formula, space group, case, method, remark, substitutional energy [eV]
WC-type niobium nitride, -, "Cl_{N} defect, 1-in-18 replacement", LAK, doubtful: it includes the strain energy of another functional's geometry, 4.73
LaSbTe, #67, "Pb_{Sb} defect, (110) biaxial strain ε_∥ = +0.8% (ordered-cell indexing), 1 of 8 sublattice sites", GGA-PBE, -, 0.71
Ga₂NAs, #160, "C_{N} defect, 1-in-7 replacement", r²SCAN, -, 0.91
Al7PAs6, Cm, "Cd substituting for Al (site 1 of 4), 1 in 14", MACE-MPA-0+D3(BJ) (machine-learned potential), -, 1.34
KMgP, P4/nmm, "Sr substituting for K, 1 in 8", SevenNet-0 (machine-learned potential), -, -0.74
tin dioxide, #65, "Ti_{Sn} defect (site 2 of 2), biaxial ε_∥ = -2.4% on (110), doping level 1/8", GGA-PBE, -, -4.15
Ag₂Li, #164, "In_{Ag} defect, 1-in-18 replacement", vdW-DF-cx, doubtful: it includes the strain energy of another functional's geometry, -0.41
cubic perovskite strontium titanate, -, "Ta_{Ti} defect, 1-in-8 replacement", GGA-PBE, doubtful, 0.50
Cs4SnS4, P-43m, "N substituting for S, 1 in 16", WC, doubtful: it includes the strain energy of another functional's geometry, 4.08
Si2N2O, Cmc21, "Al substituting for Si, 1 in 12", GGA-PBE, doubtful: it includes the strain energy of another functional's geometry, 1.69
delafossite copper indium oxide, #166, "Ti_{In} defect, 1-in-7 replacement", GGA-PBE, -, -3.04
InMo₃Te₃, #176, "Zn_{In} defect, 1-in-4 replacement", revPBE, doubtful: it includes the strain energy of another functional's geometry, 0.83